DFT results

HSE06 gives the (100) face of Mn3Fe intermetallic in I4/mmm (3.5 Å film) a magnetic moment per atom of 3.78 Bohr magnetons per atom.

r2SCAN+D3(BJ) predicts that a sheet of CdI2-type VBr2 in P-3m1 (2 layers) (remark: not the ground state) has a magnetic moment per atom of 1.00 Bohr magnetons per atom.